Calculated properties

Crystal; Symmetry; experiment; Functional; Shear modulus [GPa]; Young's modulus [GPa]; Poisson ratio; Density [g/cm³]; Hydrostatic bulk modulus [GPa]; Universal anisotropy index
Gd2V2O7; Fd-3m; -; r2SCAN+U; 89.8; 235; 0.31; 6.84; 204; 0.09
La3NTeSe; P21/m; -; r2SCAN+rVV10; 27.6; 69.5; 0.26; 5.81; 46.5; 1.1
SbS; P-3m1; -; r2SCAN+rVV10; 18.8; 47.6; 0.27; 4.95; 26.5; 2.8
Sc5As4Te; Immm; -; r²SCAN; 58.6; 143; 0.22; 5.04; 86.4; 0.39
L11 NiCu; R-3m; Cu0.5Ni0.5 (alloy, Fm-3m): Young's modulus 200 GPa (film, homogeneous annealed foil, (111) texture, in-plane, microtensile test); r²SCAN; 81.0; 213; 0.32; 9.33; 194; 1.4
La4RhInGe4; C2/m; -; r²SCAN; 35.1; 90.4; 0.29; 7.11; 68.2; 0.91
La2RhSi3; P6/mmm; -; r²SCAN; 60.0; 150; 0.25; 5.93; 97.8; 0.19
Mg2CoGe2; C2/m; -; r²SCAN; 42.0; 107; 0.28; 5.02; 79.5; 0.77
La8IrSe4S3; R-3m; -; r2SCAN+rVV10; 36.9; 95.2; 0.29; 6.57; 75.3; 0.70
cation-ordered orthorhombic zinc titanium nitride; -; -; r²SCAN; 60.9; 163; 0.34; 4.90; 170; 0.03
SrCo2Ga9; P6/mmm; -; r²SCAN; 54.1; 134; 0.24; 6.75; 86.9; 0.07
Mg2Rh5BeB2; P4/mbm; -; r²SCAN; 97.3; 251; 0.29; 8.23; 199; 0.31